Computed values

| Crystal | Space group | Functional | Mean density of states in a window of roughly ±0.2 eV centred on E$_{F}$ [states/eV per atom] |
|---|---|---|---|
| Ni$_{2}$C | Pnnm, No. 58 | PBEsol+SOC | 0.250 |